Computed values

[rev-vdW-DF2//r2SCAN+rVV10] adsorbed NH on amorphous SiO₂ at an OH coverage of 4.1 groups per nm², molecular adsorbate, areal density 0.69 nm⁻² (remark: the same calculation in r2SCAN+rVV10 missed its lab check; one small patch, and a learned potential made the glass; the surface is metastable, as it has a lower form; at best metastable, as a reacted form is lower in r2SCAN+rVV10): adsorption energy (negative if bound) = -0.35 eV